First-principles data

We ran r²SCAN on V₄C₃H(011̄5) surface in R3̄m and found that its E_vac − EF is 4.0 eV.
We ran HSE on Ca2BeP2 in Cmc21 and found that its calculated E_gap is 0.4 eV.
When CdAg₂GeSeS₃(010) surface in Cm is calculated with the study of adsorption in HSE06+D4 (starting from r2SCAN's structures), the adsorption energy E_ads of CO calculated using HSE06 with the D4 dispersion correction is -0.44 eV.
We ran r²SCAN on Ga₃VTi₄(112) surface in I4/mmm and found that its γ_surf is 2.1 J/m².